At the a learned potential (on structures that it relaxed and DFT didn't) level, cubic Li5AlF8 [P4_332, no. 212] (ion: Li, by: vacancy, directions: 3) shows a migration barrier for Li by vacancies in all three directions, by a learned potential of 0.16 eV.